Simulation summary

When Pb4Ti2Ta2O13 in Imm2 is calculated with r²SCAN, the computed bandgap is 1.98 eV.
When CsEuBrCl2 in P4/mbm is calculated with HSE06, the computed bandgap is 3.19 eV.
When C12H21NO2 in P-1 is calculated with r²SCAN+rVV10, the computed bandgap is 2.93 eV.
We ran HSE06 on K4CuAgSb2 in C2/m and found that its computed bandgap is 1.72 eV.
When Fe2AlO4 in I-4m2 is calculated with HSE06, the computed bandgap is 0.54 eV.
When Rb3Pm2DyO6 in C2/m is calculated with r²SCAN (remark: 4f levels left out), the computed bandgap is 3.93 eV.
When TaTe3 in Cmcm is calculated with r²SCAN+rVV10, the computed bandgap is 0.00 eV.
When C7H14N2O4 in P-1 is calculated with HSE06, the computed bandgap is 5.98 eV.
We ran HSE06 on LaMgGeF in P4/nmm and found that its computed bandgap is 0.41 eV.
When CeBi2MnO6 in R3 is calculated with HSE06, the computed bandgap is 2.56 eV.
When Sr2MgN2 in Ibam is calculated with HSE06, the computed bandgap is 2.03 eV.
When SrCuMg30O32 in P4/mmm is calculated with r²SCAN+U, the computed bandgap is 1.87 eV.
We ran HSE06 on Li4Sr3Ge2N6 in C2/m and found that its computed bandgap is 3.40 eV.
When TmMoO4Br in P-1 is calculated with HSE06 (remark: 4f levels left out), the computed bandgap is 2.97 eV.
When Sr3SbBr3 in Pm-3m is calculated with HSE06, the computed bandgap is 2.24 eV.
When LuCoIr2B2 in Cmmm is calculated with r²SCAN, the computed bandgap is 0.00 eV.
When RaSeO3 in P2_1/m is calculated with r²SCAN, the computed bandgap is 4.47 eV.
When FeCu5Au6 in Immm is calculated with r²SCAN, the computed bandgap is 0.00 eV.
We ran r²SCAN on La2Mg4NiRu in Amm2 and found that its computed bandgap is 0.00 eV.
When La2IrAu in P21/m is calculated with r²SCAN, the computed bandgap is 0.00 eV.
When Mg30ZnNiO32 in P4/mmm is calculated with HSE06, the computed bandgap is 5.25 eV.
We ran HSE06 on Sr2SmPaO6 in P2_1/c (remark: 4f levels left out) and found that its computed bandgap is 5.42 eV.
We ran HSE06 on Sr2TmMoO6 in C2/m (remark: 4f levels left out) and found that its computed bandgap is 1.46 eV.
We ran HSE06 on MgRu3Si2 in P4/mmm and found that its computed bandgap is 0.00 eV.
We ran HSE06 on In2UBr2Cl4 in C2/m and found that its computed bandgap is 3.02 eV.
When CdBi2 in I4_122 is calculated with r²SCAN+rVV10, the computed bandgap is 0.00 eV.
We ran HSE06 on Y4Ni2SnGe4 in C2/m and found that its computed bandgap is 0.00 eV.
When Pb2(SO4)F2 in C2/c is calculated with HSE06, the computed bandgap is 5.05 eV.
When Ti4OTe9I4 in C2/c is calculated with HSE06, the computed bandgap is 1.21 eV.
When K3USe4 in P2/c is calculated with HSE06, the computed bandgap is 2.19 eV.
When Ba2Ni3O8 in C2/m is calculated with HSE06, the computed bandgap is 2.23 eV.
When BaSrZrS4 in I4mm is calculated with HSE06, the computed bandgap is 1.22 eV.